Computed values

| compound | symmetry | system | functional | remark | result |
|---|---|---|---|---|---|
| Ti2RhN | R-3m | - | PET-OMat-S (machine-learned potential) | - | heat of formation -1.22 eV atom⁻¹ |
| Hg2CdMgTe4 | Cm | - | SCAN | doubtful: it includes the strain energy of another functional's geometry | heat of formation -0.44 eV atom⁻¹ |
| Cs2AsF5 | I4mm | - | QSGW | - | calculated Eg (direct) 8.806 eV |
| GaIn2P3 | P3m1 | -2.25% (0001) biaxial strain, out-of-plane dimension fixed | GFN1-xTB (tight binding) | - | E(ε) − E(0) 13.55 meV atom⁻¹; average in-plane normal stress (+ tensile, − compressive) -4.050 GPa |
| CuRu2NbTa2 | P4mm | - | WC | doubtful: it includes the strain energy of another functional's geometry | heat of formation -0.12 eV atom⁻¹ |
| AuLaO | P4/nmm | - | DFT (PBEsol) | - | average volume per atom 19.9 Å³ per atom |
| Ga2MoVHf2 | P-4m2 | - | PET-OMat-S (machine-learned potential) | - | lowest Γ-point phonon frequency excluding acoustic modes (imaginary reported as negative) 85.42 cm^-1 |
| W6NbTa | P4/mmm | - | WC | doubtful: the k-mesh, or the interpolation on it, may be too coarse | DOS within ~0.2 eV of EF 0.379 states/eV per atom |